methyl-functionalized amorphous SiO2 (model of SiOCH) with 2.8 Si-CH3/nm² and 1.4 OH/nm², reaction O-H* + Ru(EtCp)(dmpd) → O-Ru(EtCp)* + Hdmpd (Ru(EtCp)(dmpd) = (2,4-dimethylpentadienyl)(ethylcyclopentadienyl)ruthenium) at a full inhibitor layer of acetic acid (bound by AcOH + OH* → C2H3O2* + H2O; 0.7 per nm²), supercell area 1.45 nm², p_gas = 10 Pa by transition-state theory on HSE06-D3(BJ)//r2SCAN+rVV10 (remark: not checked against measurements; one patch of a glass that a learned potential made; the slab may have a lower form; with estimated vibrations) → −k_B d ln k_des/d(1/T) of the gaseous product at 250 °C 1.18 eV, common logarithm of k_des in s⁻¹ for the volatile product at 250 °C 8.4
amorphous TiO2 with 4.1 OH per nm², reaction OH* + BuSH → SBu* + H2O (BuSH = butanethiol), 1.46 nm² cell, gas at 10 Pa by transition-state theory on r2SCAN+rVV10 (remark: not checked against measurements; one patch of a glass that a learned potential made) → −k_B d ln k_des/d(1/T) of the gaseous product at 250 °C 0.71 eV, log10 of the frequency factor for desorption of the gaseous product in s⁻¹ at 250 °C 16.8, common logarithm of k_des in s⁻¹ for the volatile product at 250 °C 10.0
amorphous Si3N4 with 4.3×10¹⁴ cm⁻² NH2 and 4.3×10¹⁴ cm⁻² NH, reaction N-H* + Ru(dmpd)2 → N-Ru(dmpd)* + Hdmpd (Ru(dmpd)2 = bis(2,4-dimethylpentadienyl)ruthenium), supercell area 1.16 nm², p_gas = 10 Pa by transition-state theory on rev-vdW-DF2//r2SCAN+rVV10 (remark: not checked against measurements; its edge-sharing tetrahedra may be unusually reactive; one patch of a glass that a learned potential made; the slab has a lower form) → −k_B d ln k_des/d(1/T) of the gaseous product at 250 °C 1.22 eV, common logarithm of k_des in s⁻¹ for the volatile product at 250 °C 8.6
a-Ta2O5 slab with 4.7 surface OH per nm², reaction O-H* + HfCpCl3 → O-Hf(C5H5)Cl2* + HCl (HfCpCl3 = trichloro(cyclopentadienyl)hafnium), supercell area 1.27 nm², p_gas = 10 Pa by transition-state theory on optB88-vdW//r2SCAN+rVV10 (remark: not checked against measurements; one patch of a glass that a learned potential made; other bonds change too; the slab has a lower form; with estimated vibrations) → −k_B d ln k_des/d(1/T) of the gaseous product at 250 °C 0.56 eV, common logarithm of k_des in s⁻¹ for the volatile product at 250 °C 10.7
a-HfO2 slab with 6.7 surface OH per nm², reaction O-H* + MoOF4 → O-MoOF3* + HF, supercell area 1.19 nm², p_gas = 10 Pa by transition-state theory on HSE06-D3(BJ)//r2SCAN+rVV10 (remark: not checked against measurements; one patch of a glass that a learned potential made) → −k_B d ln k_des/d(1/T) of the gaseous product at 250 °C 0.61 eV, common logarithm of k_des in s⁻¹ for the volatile product at 250 °C 11.1
amorphous Al2O3 with 7.2 OH per nm², reaction OH* + BuCCH → C6H9* + H2O (BuCCH = 1-hexyne), 1.11 nm² cell, gas at 10 Pa by transition-state theory on rev-vdW-DF2//r2SCAN+rVV10 (remark: not checked against measurements; one patch of a glass that a learned potential made; the slab has a lower form) → −k_B d ln k_des/d(1/T) of the gaseous product at 250 °C 0.94 eV, common logarithm of k_des in s⁻¹ for the volatile product at 250 °C 7.7
bare Ru(0001) slab, reaction [C7H5O]* + Ru(tmm)(CO)3 → [C7H5O]Ru(tmm)(CO)2* + CO (Ru(tmm)(CO)3 = tricarbonyl(trimethylenemethane)ruthenium) at a full inhibitor layer of benzaldehyde (bound by benzaldehyde → C7H5O* + ½ H2; 2.5 per nm²), supercell area 1.57 nm², p_gas = 10 Pa by transition-state theory on r2SCAN+rVV10 (remark: not checked against measurements; with estimated vibrations) → −k_B d ln k_des/d(1/T) of the gaseous product at 250 °C 0.24 eV, log10 of the frequency factor for desorption of the gaseous product in s⁻¹ at 250 °C 14.6, common logarithm of k_des in s⁻¹ for the volatile product at 250 °C 12.3
Si(100)-(2×1):OH,H (one pair per dimer, OH confined to one side of the dimer row), reaction OH* + BuSH → SBu* + H2O (BuSH = butanethiol), supercell area 1.18 nm², p_gas = 10 Pa by transition-state theory on HSE06-D3(BJ)//r2SCAN+rVV10 (remark: not checked against measurements) → −k_B d ln k_des/d(1/T) of the gaseous product at 250 °C 0.37 eV, common logarithm of k_des in s⁻¹ for the volatile product at 250 °C 12.4